Computed values

[r2SCAN] triclinic C4H12I4N2 (P-1, triclinic), pressurized to 3 GPa: lowest optical phonon at the zone centre (negative if imaginary) = 46.89 cm⁻¹
[rVV10] C4H3BrN2 (P21/c), at 2 GPa: lowest optical phonon at the zone centre (negative if imaginary) = 29.32 cm⁻¹